Q: What does MS2 give for K2YTe2F (Cmmm, orthorhombic)?
A: The calculated lowest direct bandgap is 1.723 eV.

Q: What does RPBE give for HfPtP2Cl2 (P2/m, monoclinic) (remark: doubtful: it includes the strain energy of another functional's geometry)?
A: The E_f is -0.38 eV/atom.